First-principles data

When an In atom (bonded to 6 O at 2.12 to 2.32 Å) in a-InGaZnO<sub>4</sub> model prepared by cooling at 270 K/ps (quenched sample no. 8, free of defects) is calculated with LAK on r²SCAN geometries (remark: such values missed their lab check, which had only other elements; a learned potential made the glass; the sign means little, as η is near 1), the C_Q(¹¹⁵In) is -86 MHz.